O vacancy in amorphous In–Ga–Zn–O with a cation ratio In:Ga:Zn of 1:1:2, 162-atom sample no. 4 by DFT-r2SCAN (remark: a learned potential made the glass; not checked against measurements; corrected for the glass's own relaxation) → long-range migration barrier from the deepest site (charge +2) 1.09 eV
O vacancy in amorphous In–Ga–Zn–O with a cation ratio In:Ga:Zn of 5:1:6, 162-atom sample no. 3 by DD-PBE0 (remark: a learned potential made the glass; not checked against measurements; the highest saddle's energy is only estimated; corrected for the glass's own relaxation) → long-range migration barrier from the deepest site (charge +2) 1.43 eV
interstitial H in a non-crystalline In-Ga-Zn mixed oxide (In:Ga:Zn = 3:1:1 by moles of metal), 168-atom sample no. 5 by HSE06 (relaxed in HSE06) (remark: a learned potential made the glass; the activation energy is too high, to judge by measurements) → long-range migration barrier from the deepest site (charge +1) 1.36 eV
oxygen vacancy in amorphous InGaZnO₄ (cooling rate 270 K/ps), 168-atom sample no. 5 by DFT-HSE06 (remark: a learned potential made the glass; not checked against measurements; corrected for the glass's own relaxation; a lower path may be missing) → long-range migration barrier from the deepest site (charge +2) 0.97 eV
interstitial H in a non-crystalline In-Ga-Zn mixed oxide (In:Ga:Zn = 2:2:1 by moles of metal), 168-atom sample no. 4 by HSE06 (relaxed in HSE06) (remark: a learned potential made the glass; the activation energy is too high, to judge by measurements) → long-range migration barrier from the deepest site (charge +1) 1.27 eV
missing oxygen atom in amorphous In-Ga oxide with an In-to-Ga atomic ratio of 3:1, 180-atom sample no. 3 by HSE06 (relaxed in HSE06) (remark: a learned potential made the glass; not checked against measurements) → long-range migration barrier from the deepest site (charge +2) 1.34 eV
O vacancy in amorphous In–Ga–Zn–O with a cation ratio In:Ga:Zn of 2:1:1, 171-atom sample no. 8 by HISS (remark: a learned potential made the glass; not checked against measurements) → long-range migration barrier from the deepest site (charge +2) 1.66 eV
interstitial H in a non-crystalline In-Ga-Zn mixed oxide (In:Ga:Zn = 1:2:1 by moles of metal), 171-atom sample no. 3 by DFT-r2SCAN (remark: a learned potential made the glass; the activation energy is too high, to judge by measurements) → long-range migration barrier from the deepest site (charge +1) 1.44 eV
missing oxygen atom in amorphous In-Ga oxide with an In-to-Ga atomic ratio of 1:2, 180-atom sample no. 2 by HSE06 (relaxed in HSE06) (remark: a learned potential made the glass; not checked against measurements; corrected for the glass's own relaxation) → long-range migration barrier from the deepest site (charge +2) 1.62 eV
O vacancy in amorphous In–Ga–Zn–O with a cation ratio In:Ga:Zn of 2:1:2, 161-atom sample no. 6 by DD-PBE0 (remark: a learned potential made the glass; not checked against measurements; the highest saddle's energy is only estimated; corrected for the glass's own relaxation) → long-range migration barrier from the deepest site (charge +2) 1.66 eV
interstitial H in a non-crystalline In-Ga-Zn mixed oxide (In:Ga:Zn = 5:1:3 by moles of metal), 168-atom sample no. 3 by DD-PBE0 (remark: a learned potential made the glass; the activation energy is too high, to judge by measurements) → long-range migration barrier from the deepest site (charge +1) 1.43 eV
H at an interstitial site in amorphous In-Ga oxide (In:Ga = 2:1 at. ratio), 180-atom sample no. 3 by HSE06 (relaxed in HSE06) (remark: a learned potential made the glass; the activation energy is too high, to judge by measurements) → long-range migration barrier from the deepest site (charge +1) 1.52 eV
missing oxygen atom in amorphous Ga-Zn oxide with an Ga-to-Zn atomic ratio of 1:2, 156-atom sample no. 1 by DFT-HSE06 (remark: a learned potential made the glass; not checked against measurements) → long-range migration barrier from the deepest site (charge +2) 1.52 eV
O vacancy in amorphous In–Ga–Zn–O with a cation ratio In:Ga:Zn of 1:1:4, 156-atom sample no. 4 by DFT-HSE06 (remark: a learned potential made the glass; not checked against measurements; the highest saddle's energy is only estimated) → long-range migration barrier from the deepest site (charge +2) 1.62 eV
an O vacancy in amorphous In-Ga oxide (In:Ga = 1:1), 180-atom sample no. 6 by DD-PBE0 (remark: a learned potential made the glass; not checked against measurements) → long-range migration barrier from the deepest site (charge +2) 1.53 eV
O vacancy in amorphous In–Ga–Zn–O with a cation ratio In:Ga:Zn of 2:3:1, 174-atom sample no. 5 by DFT-HSE06 (remark: a learned potential made the glass; not checked against measurements) → long-range migration barrier from the deepest site (charge +2) 1.50 eV
missing oxygen atom in amorphous Ga-Zn oxide with an Ga-to-Zn atomic ratio of 1:5, 150-atom sample no. 6 by DD-PBE0 (remark: a learned potential made the glass; not checked against measurements; corrected for the glass's own relaxation) → long-range migration barrier from the deepest site (charge +2) 1.31 eV
O vacancy in amorphous In–Ga–Zn–O with a cation ratio In:Ga:Zn of 3:1:2, mean over samples by DFT-r2SCAN (remark: a learned potential made the glass; not checked against measurements) → long-range migration barrier from the deepest site (charge +2) 1.39 eV
interstitial H in a non-crystalline In-Ga-Zn mixed oxide (In:Ga:Zn = 3:2:1 by moles of metal), 174-atom sample no. 2 by DFT-HSE06 (remark: a learned potential made the glass; the activation energy is too high, to judge by measurements) → long-range migration barrier from the deepest site (charge +1) 1.08 eV
H at an interstitial site in amorphous In-Zn oxide (In:Zn = 1:2 at. ratio), 156-atom sample no. 7 by DD-PBE0 (remark: a learned potential made the glass; the activation energy is too high, to judge by measurements; a lower path may be missing) → long-range migration barrier from the deepest site (charge +1) 1.31 eV
missing oxygen atom in amorphous In-Zn oxide with an In-to-Zn atomic ratio of 1:1, 162-atom sample no. 5 by HSE06 (relaxed in HSE06) (remark: a learned potential made the glass; not checked against measurements; the highest saddle's energy is only estimated; corrected for the glass's own relaxation) → long-range migration barrier from the deepest site (charge +2) 1.15 eV
H at an interstitial site in amorphous In-Zn oxide (In:Zn = 1:5 at. ratio), 150-atom sample no. 1 by DFT-HSE06 (remark: a learned potential made the glass; the activation energy is too high, to judge by measurements) → long-range migration barrier from the deepest site (charge +1) 1.33 eV
interstitial H in amorphous Ga-Zn oxide (Ga:Zn = 5:1), 174-atom sample no. 2 by HISS (remark: a learned potential made the glass; the activation energy is too high, to judge by measurements) → long-range migration barrier from the deepest site (charge +1) 1.09 eV
an O vacancy in amorphous In-Ga-Zn oxide (In:Ga:Zn = 1:3:6), mean over samples by DFT-HSE06 (remark: a learned potential made the glass; not checked against measurements) → long-range migration barrier from the deepest site (charge +2) 1.53 eV